Simulation summary

Compound; System; Method; Remark; Mean position of the second-lowest majority-spin-channel Nb-d state in the conduction band with respect to the valence-band top [eV]; Bottom of the second-lowest majority-spin Nb d level in the conduction band above the valence band edge [eV]; top of the next-to-lowest majority-spin-channel Nb d band inside the conduction band, referenced to the VBM [eV]; Occupancy of the second-lowest spin-majority Nb d band inside the conduction band [%]; Fraction of the second-lowest majority-spin Nb d conduction-band state localized on Nb [%]
MgZnO2 (Pmc21) with Nb on 6.25% of the Mg sites (1.3×10²¹ cm⁻³); ordered alloy, periodic array of neutral dopants, at the undoped r2SCAN lattice, no spin-orbit coupling; TASK on r2SCAN geometries; not checked against measurements; 6.06; 5.94; 6.16; 0.0; 51